Within HSE06, SnO2 [Pbca] ((001) biaxial strain, ε_∥ = +1.5%, ε_⊥ = 0) (remark: doubtful: two programs disagree under PBEsol) is found to have a longest distance from O to its first shell of neighbours of 2.574 Å.